First-principles data

We ran DD-PBE0 on HSE06 geometries on Y on Al's site next to a vacancy of Al in α-Al2O3 (R-3c) (charge 0, spin 1/2, about C1 symmetry, nucleus: O with 3 Al at 1.77 to 1.83 Å, 2.7 Å from the atom with the most spin) (remark: a lower, rearranged state exists) and found that its isotropic hyperfine interaction with the oxygen-17 nucleus is -4.03 MHz, its electron–nuclear dipolar coupling constant T for ¹⁷O (A∥ = A_iso + 2T) is -3.60 MHz, its ¹⁷O quadrupole coupling constant is 3.87 MHz and its spin density integrated over the atom's Voronoi cell is 0.018 electrons.
We ran DD-PBE0 on HSE06 geometries on a pair made of a N substitutional on O and antisite Si on the Hf sublattice (N_{O}–Si_{Hf}) in HfSiO4 (I41/amd) (charge 0, spin 1/2, about Cs symmetry, nucleus: O with 1 Si at 1.63 Å and 2 Hf at 2.11 to 2.27 Å, 2.92 Å from the atom with the most spin, mean of 2 alike) and found that its isotropic hyperfine interaction with the oxygen-17 nucleus is -4.62 MHz, its electron–nuclear dipolar coupling constant T for ¹⁷O (A∥ = A_iso + 2T) is -2.54 MHz and its spin density integrated over the atom's Voronoi cell is 0.014 electrons.
We ran DD-PBE0 on HSE06 geometries on a pair made of a W substitutional on Hf and a missing O atom (W_{Hf}–v_{O}) in ordered Hf0.5Zr0.5O2 (Pc) (polar orthorhombic phase, Hf and Zr in alternate (001) planes, charge +3, spin 1/2, on the O site with 2 Hf and 2 Zr at a mean 2.19 Å, about C1 symmetry, nucleus: O with 1 W at 2.07 Å, 1 Hf at 2.23 Å and 2 Zr at 2.26 to 2.52 Å, 2.07 Å from the atom with the most spin) and found that its isotropic hyperfine interaction with the oxygen-17 nucleus is -1.22 MHz, its electron–nuclear dipolar coupling constant T for ¹⁷O (A∥ = A_iso + 2T) is -7.25 MHz, its ¹⁷O quadrupole coupling constant is 1.40 MHz and its spin density integrated over the atom's Voronoi cell is 0.059 electrons.
We ran r2SCAN on HSE06 geometries on a pair made of a S substitutional on O and a missing O atom (S_{O}–v_{O}) in ZnO (charge +1, spin 1/2, about Cs symmetry, nucleus: O with 4 Zn at 1.93 to 1.99 Å, 3.49 Å from the atom with the most spin, mean of 2 alike) (remark: this charge is never the stable one; in a test radical the isotropic part was over 25% off the all-electron value) and found that its isotropic hyperfine interaction with the oxygen-17 nucleus is -20.3 MHz and its electron–nuclear dipolar coupling constant T for ¹⁷O (A∥ = A_iso + 2T) is -5.78 MHz.
When a pair made of a Sr substitutional on Zr and a Ta substitutional on Zr (Sr_{Zr}–Ta_{Zr}) in baddeleyite (ZrO2) (charge 0, spin 1/2, about C1 symmetry, nucleus: O with 2 Zr at 2.04 to 2.10 Å, 1 O at 2.09 Å and 1 Sr at 2.38 Å, with the most spin) is calculated with PBEsol on HSE06 geometries (remark: this charge is never the stable one), the isotropic hyperfine interaction with the oxygen-17 nucleus is -38.2 MHz, the electron–nuclear dipolar coupling constant T for ¹⁷O (A∥ = A_iso + 2T) is -74.5 MHz, the ¹⁷O quadrupole coupling constant is -7.05 MHz and the spin density integrated over the atom's Voronoi cell is 0.475 electrons.
We ran DD-PBE0 on HSE06 geometries on a pair made of a Lu substitutional on Hf and a S substitutional on O (Lu_{Hf}–S_{O}) in monoclinic HfO2 (charge 0, spin 1/2, on the O site with 3 Hf at a mean 2.08 Å, about C1 symmetry, nucleus: O with 2 Hf at 2.02 to 2.08 Å and 1 Lu at 2.17 Å, 3.06 Å from the atom with the most spin) (remark: this charge is never the stable one) and found that its isotropic hyperfine interaction with the oxygen-17 nucleus is -5.91 MHz, its electron–nuclear dipolar coupling constant T for ¹⁷O (A∥ = A_iso + 2T) is -3.13 MHz, its ¹⁷O quadrupole coupling constant is -1.23 MHz and its spin density integrated over the atom's Voronoi cell is 0.021 electrons.
We ran r2SCAN on HSE06 geometries on Al on Y's site next to N on O's site in cubic Y2O3 (Ia-3) (charge +2, spin 1/2, on the Y site with 6 O at a mean 2.28 Å, about C1 symmetry, nucleus: O with 3 Y at 2.18 to 2.20 Å, 2.99 Å from the atom with the most spin) (remark: in a test radical the isotropic part was over 25% off the all-electron value) and found that its isotropic hyperfine interaction with the oxygen-17 nucleus is -8.10 MHz and its electron–nuclear dipolar coupling constant T for ¹⁷O (A∥ = A_iso + 2T) is -4.14 MHz.
When a pair made of an Al substitutional on Ge and a N substitutional on O (Al_{Ge}–N_{O}) in hexagonal GeO2 (charge 0, spin 1, about C1 symmetry, nucleus: O with 1 Al at 1.71 Å and 1 Ge at 1.72 Å, 2.76 Å from the atom with the most spin) is calculated with HSE, the isotropic hyperfine interaction with the oxygen-17 nucleus is -5.98 MHz, the electron–nuclear dipolar coupling constant T for ¹⁷O (A∥ = A_iso + 2T) is -4.15 MHz, the ¹⁷O quadrupole coupling constant is -5.87 MHz, the asymmetry of the EFG tensor is 0.15, the spin density integrated over the atom's Voronoi cell is 0.047 electrons and the integrated s spin density inside the atomic PAW sphere is 0.002 electrons.
We ran DD-PBE0 on HSE06 geometries on an Ir substitutional on Ti (Ir_{Ti}) in rutile TiO2 (charge 0, spin 1/2, about C2h symmetry, nucleus: O with 2 Ti at 1.95 to 1.97 Å and 1 Ir at 1.98 Å, 1.98 Å from the atom with the most spin, mean of 2 alike) and found that its isotropic hyperfine interaction with the oxygen-17 nucleus is -3.86 MHz, its electron–nuclear dipolar coupling constant T for ¹⁷O (A∥ = A_iso + 2T) is -11.3 MHz, its ¹⁷O quadrupole coupling constant is -4.59 MHz and its spin density integrated over the atom's Voronoi cell is 0.068 electrons.
We ran HSE on a pair made of a N substitutional on O and a missing O atom (N_{O}–v_{O}) in MgO (charge 0, spin 1/2, about C2v symmetry, nucleus: O with 6 Mg at 2.09 to 2.13 Å, 2.09 Å from the atom with the most spin, mean of 4 alike) and found that its isotropic hyperfine interaction with the oxygen-17 nucleus is -16.2 MHz, its electron–nuclear dipolar coupling constant T for ¹⁷O (A∥ = A_iso + 2T) is -3.03 MHz, its ¹⁷O quadrupole coupling constant is -0.54 MHz, its asymmetry of the EFG tensor is 0.87, its spin density integrated over the atom's Voronoi cell is 0.020 electrons and its integrated s spin density inside the atomic PAW sphere is 0.002 electrons.
When a Pt substitutional on Sn (Pt_{Sn}) in cassiterite (SnO2) (charge +1, spin 1/2, about D2h symmetry, nucleus: O with 1 Pt at 2.00 Å and 2 Sn at 2.08 to 2.11 Å, 2.0 Å from the atom with the most spin, mean of 4 alike) is calculated with HSE, the isotropic hyperfine interaction with the oxygen-17 nucleus is -2.80 MHz, the electron–nuclear dipolar coupling constant T for ¹⁷O (A∥ = A_iso + 2T) is -5.59 MHz, the ¹⁷O quadrupole coupling constant is 8.39 MHz, the asymmetry of the EFG tensor is 0.78, the spin density integrated over the atom's Voronoi cell is 0.028 electrons and the integrated s spin density inside the atomic PAW sphere is 0.001 electrons.
We ran PBEsol on HSE06 geometries on a pair made of a Ca substitutional on Ga and a Ge substitutional on Ga (Ca_{Ga}–Ge_{Ga}) in monoclinic Ga2O3 (charge +1, spin 1/2, on the Ga site with 4 O at a mean 1.84 Å and the Ga site with 6 O at a mean 2.00 Å, about C1 symmetry, nucleus: O with 3 Ga at 1.85 to 1.96 Å, 2.74 Å from the atom with the most spin) and found that its isotropic hyperfine interaction with the oxygen-17 nucleus is -5.71 MHz, its electron–nuclear dipolar coupling constant T for ¹⁷O (A∥ = A_iso + 2T) is -11.3 MHz, its ¹⁷O quadrupole coupling constant is 6.05 MHz and its spin density integrated over the atom's Voronoi cell is 0.070 electrons.
We ran PBEsol on HSE06 geometries on a pair made of antisite As on the Ga sublattice and an O substitutional on As (As_{Ga}–O_{As}) in GaAs (charge 0, spin 1/2, about C3v symmetry, nucleus: O with 3 Ga at 1.98 Å, part of the defect, 3.11 Å from the atom with the most spin) (remark: this charge is never the stable one; the cell is far too small for this state) and found that its isotropic hyperfine interaction with the oxygen-17 nucleus is -141 MHz, its electron–nuclear dipolar coupling constant T for ¹⁷O (A∥ = A_iso + 2T) is -1.40 MHz, its ¹⁷O quadrupole coupling constant is 7.45 MHz and its spin density integrated over the atom's Voronoi cell is 0.039 electrons.
We ran DD-PBE0 on HSE06 geometries on a Sb substitutional on La (Sb_{La}) in A-type La2O3 (charge -1, spin 1/2, about Cs symmetry, nucleus: O with 1 Sb at 2.16 Å and 3 La at 2.34 to 2.48 Å, 2.16 Å from the atom with the most spin, mean of 2 alike) (remark: this charge is never the stable one) and found that its isotropic hyperfine interaction with the oxygen-17 nucleus is -26.2 MHz, its electron–nuclear dipolar coupling constant T for ¹⁷O (A∥ = A_iso + 2T) is -12.6 MHz, its ¹⁷O quadrupole coupling constant is -2.49 MHz and its spin density integrated over the atom's Voronoi cell is 0.092 electrons.